Calculations on Hg$_{2}$CdSeS$_{2}$ (Cmc2$_{1}$) with r²SCAN+rVV10 shifted to the HSE06 gap yield a calculated absorption threshold measured from the band-gap energy of 0.04 eV, a lowest photon energy with direct absorption coefficient α$_{dir}$ ≥ 10 μm⁻¹ of 2.30 eV, a direct-transition absorption coefficient α(589 nm) of 9.0 per μm and an ideal solar conversion efficiency of a 0.5 micron thick PV cell without phonon-assisted absorption of 26.0 %.
Calculations on La$_{3}$YFe$_{4}$O$_{12}$ (Pm) with HSE06 yield a max abs(m) in Fe atomic spheres of 3.98 μB.
Calculations on Zr$_{2}$MnFe (P4/mmm) with r²SCAN yield a μ_Zr of -0.61 μB, a μ_Mn of 3.40 μB and a μ_Fe of 2.32 μB.
With r²SCAN shifted to the HSE06 gap, we obtain for Ca$_{4}$CdO$_{5}$ (I4/m) a refractive index extrapolated to infinite wavelength of 1.90, an ε$_{∞}$ of 3.62, a n(589 nm) of 1.94, a static electronic birefringence of 0.006, a Δn(589 nm) of 0.008 and an Abbe number of 34.
With r²SCAN, we obtain for La$_{3}$MnPd$_{12}$ (P4/mmm) a mean Bader atomic volume of lanthanum of 18.0 Å^3, a mean Bader atomic volume of manganese of 11.4 Å^3 and a mean Bader atomic volume of palladium of 18.1 Å^3.
With r²SCAN, we obtain for RbLaTiO$_{4}$ (P4/nmm) an electron density-of-states effective mass of 2.3 m₀, a 300 K effective density of conduction-band states N$_{C}$ of 9e+19 per cm³, a gap to the next-higher conduction band of 0.00 eV, an effective mass of holes of 8.1 m₀, a valence-band density-of-states effective mass of 16 m₀ and a VB effective density of states at 300 K of 1.7e+21 per cm³.
With r²SCAN, we obtain for Hf6MnSb2 (P-62m) (remark: metallic, and in good metals electrons carry most of the heat) a bulk modulus divided by modulus of rigidity of 1.85, a v$_{l}$ of 4.13 km/s, a v$_{t}$ of 2.31 km/s, an average speed of sound of 2.58 km/s, a Debye temperature θ$_{D}$ of 278 K and a κ$_{L}$,min of 0.64 W m-1 K-1.
Calculations on CoFe$_{3}$Cr$_{2}$(PO$_{4}$)$_{6}$ (R3) with r²SCAN+U yield an E$_{VBM}$ − E$_{VBM}$(opposite spin) of 0.02 eV and a CBM offset between the two spin channels of 1.09 eV.
Calculations on Fr$_{2}$NaGaP$_{2}$ (Ibam) with r²SCAN+rVV10 shifted to the HSE06 gap yield a calculated absorption threshold measured from the band-gap energy of 0.15 eV, a lowest photon energy with direct absorption coefficient α$_{dir}$ ≥ 10 μm⁻¹ of 2.42 eV, a direct-transition absorption coefficient α(589 nm) of 3.0 per μm and an ideal solar conversion efficiency of a 0.5 micron thick PV cell without phonon-assisted absorption of 23.1 %.
With r²SCAN, we obtain for Sc$_{3}$Mg$_{2}$Hf$_{2}$ (Cmmm) an E$_{form}$ of 0.04 eV atom⁻¹.
Calculations on Sr$_{2}$Cr$_{2}$O$_{7}$ (C2/m) with r²SCAN+U yield an incompressibility of 66 GPa.
With r²SCAN, we obtain for LaMg$_{4}$In$_{2}$ (P4$_{2}$/mnm) a DOS at E$_{F}$ of 0.56 per eV per atom.
With r²SCAN, we obtain for Sr$_{2}$CaMg (Imm2) a V/N of 43.7 Å³/atom.
Calculations on Ag6ZnSb (P-1) with r²SCAN yield an optical dielectric constant (real part, 633 nm) of -12 and an imaginary permittivity ε″ at 633 nm of 21.
Calculations on In$_{2}$AlCrO$_{6}$ (R3) with r²SCAN+U yield an electron occupation of the 3d subshell per chromium atom of 4.1, a barycentre of the filled part of the Cr 3d band referenced to the valence band edge E$_{v}$ of -2.13 eV, an electron occupation of the 2p subshell per oxygen atom of 5.0 and a barycentre of the filled part of the O 2p band referenced to the valence band edge E$_{v}$ of -3.18 eV.
With r²SCAN, we obtain for La$_{3}$Au$_{8}$In$_{3}$ (Immm) a DOS at E$_{F}$ of 0.51 per eV per atom.
Calculations on Cu$_{3}$ZnFe$_{4}$O$_{12}$ (Im-3) with r²SCAN+U yield an imaginary part of the interband dielectric function at 3 eV of 7.4 and an imaginary part of the interband dielectric function at 5 eV of 4.4.
With r²SCAN, we obtain for La$_{3}$Fe$_{2}$P$_{2}$N$_{3}$ (I4/mmm) (remark: metallic, and in good metals electrons carry most of the heat) a bulk modulus divided by modulus of rigidity of 1.64, a v$_{l}$ of 6.46 km/s, a v$_{t}$ of 3.74 km/s, an average speed of sound of 4.15 km/s, a Debye temperature θ$_{D}$ of 497 K and a κ$_{L}$,min of 1.3 W m-1 K-1.
With r²SCAN, we obtain for Sr2Ni2Au (Immm) a strontium electric field gradient (V$_{zz}$) of -5.60 ×10²¹ V/m², a η$_{Q}$(Sr) of 0.66, a Sr quadrupolar coupling constant C$_{Q}$ (absolute value) of 41.3 MHz, a highest Sr NQR frequency of 6.63 MHz, a nickel electric field gradient (V$_{zz}$) of 2.92 ×10²¹ V/m² and a η$_{Q}$(Ni) of 0.07.
Calculations on K$_{3}$Np$_{2}$PuS$_{6}$ (C2/m) with r²SCAN+rVV10 yield a m$_{h}$* along b of 1.2 m₀ and a hole effective mass along the a axis of 1.9 m₀.
With r²SCAN, we obtain for YFeGe2 (P21/m) a C$_{44}$ of 41.3 GPa, a C$_{55}$ of 42.9 GPa, a C$_{66}$ of 32.8 GPa, a C$_{15}$ of -12.8 GPa, a C$_{25}$ of 9.2 GPa and a C$_{35}$ of -17.9 GPa.
Calculations on Sr$_{2}$Ni$_{2}$Rh (Immm) with r²SCAN yield a maximum ρλ over the transport axes of 104 ×10⁻¹⁶ Ω m².
Calculations on monoclinic CuF2 (P21/c) with r²SCAN yield a copper electric field gradient (V$_{zz}$) of -19.3 ×10²¹ V/m², a η$_{Q}$(Cu) of 0.06, a Cu quadrupolar coupling constant C$_{Q}$ (absolute value) of 103 MHz, a highest Cu NQR frequency of 51.5 MHz, a fluorine electric field gradient (V$_{zz}$) of 11.5 ×10²¹ V/m² and a η$_{Q}$(F) of 0.81.
With r²SCAN, we obtain for BaZnIn$_{4}$ (Cmcm) a CIELAB lightness L* of 87, a CIELAB a* (+ red, − green) of 1, a CIELAB b* of 2 and a chroma in the CIE L*a*b* colour space of 2.